Calculated properties

Crystal	Space group	Method	Remark	E_form [eV/atom]
Li2CuSbS4	Pc	GGA-PBEsol	-	-0.66
TiPdNiGa	F4̄3m	RPA@r2SCAN	-	-0.60
Pb2SnHgTe4	R-3m	r²SCAN	-	-0.31
Ti3Nb3Pt2	R32	HSE	doubtful: it includes the strain energy of another functional's geometry	-0.67